* conversion of one MoF$_{6}$(g) with 3 HCHO(g) to Mo(s), releasing 3 CO(g) and 6 HF(g): optB88-vdW//rev-vdW-DF2 (remark: this method missed its lab check, putting depositions too far uphill) electronic reaction energy ΔE$_{r}$ 2.98 eV, ΔG at 200 °C with each gas at 1 bar -0.52 eV, ΔG at 300 °C with each gas at 1 bar -1.22 eV, ΔG at 400 °C with each gas at 1 bar -1.92 eV
* the reaction Ru(CH2CHCHCH2)(CO)3(g) + 11/2 O2(g) → Ru(s) + 7 CO2(g) + 3 H2(g): optB88-vdW//rev-vdW-DF2 (remark: this method missed its lab check, putting depositions too far uphill) electronic reaction energy ΔE$_{r}$ -23.05 eV, ΔG at 200 °C with each gas at 1 bar -25.06 eV, ΔG at 300 °C with each gas at 1 bar -25.40 eV, ΔG at 400 °C with each gas at 1 bar -25.76 eV
* reaction Rh(CH2CHCH2)3(g) + 9/2 N2H4(g) → Rh(s) + 9 HCN(g) + 12 H2(g): RPBE//rev-vdW-DF2 (remark: this method missed its lab check, putting depositions too far uphill) electronic reaction energy ΔE$_{r}$ 8.25 eV, ΔG at 200 °C with each gas at 1 bar -5.05 eV, ΔG at 300 °C with each gas at 1 bar -7.18 eV, ΔG at 400 °C with each gas at 1 bar -9.33 eV